First-principles data

r2SCANh gives N$_{2}$SrTi [I$\bar{4}$2d] a net magnetic moment of 0.0 μB/atom.
DFT-r2SCAN gives CoCuGa$_{2}$Hf$_{2}$ [P3m1] a net magnetic moment of 0.0 μB/atom.
DFT-r2SCAN gives CoInLi$_{2}$O$_{4}$ [C2/m] a net magnetic moment of 0.0 μB/atom.
DFT-PBE gives CeMgF6 [Fm-3m] a net magnetic moment of 0.0 μB/atom.
DFT-r2SCAN gives CsSbSr [P4/nmm] a net magnetic moment of 0.0 μB/atom.
r2SCAN+rVV10 predicts that I$_{6}$LaY$_{3}$ [Cm] has a net magnetic moment of 0.0 μB/atom.
r2SCAN+rVV10 gives Cl$_{3}$KPb [Pnma] a net magnetic moment of 0.0 μB/atom.
DFT-HSE06 predicts that BaN$_{4}$Na$_{2}$Si$_{2}$ [C2] has a net magnetic moment of 0.0 μB/atom.
DFT-r2SCAN predicts that Hf8Pd11 [C2/m] has a net magnetic moment of 0.0 μB/atom.
r2SCAN+rVV10 predicts that ClFeO [P4$_{2}$/m] has a net magnetic moment of 0.0 μB/atom.
DFT-PBE gives Bi$_{2}$HoIO$_{4}$ [P4/mmm] (remark: 4f moments left out) a net magnetic moment of 0.0 μB/atom.
r2SCAN+rVV10 gives Tl2ReF6 [Fm-3m] a net magnetic moment of 0.0 μB/atom.